First-principles data

[DFT-LDA] Li7Ag2 (P-31m): minimum optical phonon frequency ω_min at the Γ point (imaginary modes negative) = 88.18 cm^-1
[SevenNet-l3i5+D3(BJ) (machine-learned potential)] C4F6 (R-3m), +2% (0001) biaxial strain: minimum optical phonon frequency ω_min at the Γ point (imaginary modes negative) = -41.48 cm^-1